Computed values

Calculations on the band of the symmetric C-H stretch of CH3 bonded to C (3 modes per cell) at the reacting site after the step O-H* + Hf(NEtMe)4 → O-Hf(NEtMe)3* + HNEtMe on Si(100)-(2×1), with one OH and one H on each dimer, and every OH on the same side of the row (1.2 nm² cell) with rev-vdW-DF2 (remark: the product may have lower forms) yield a harmonic wavenumber (intensity-weighted mean) of 2933 cm-1.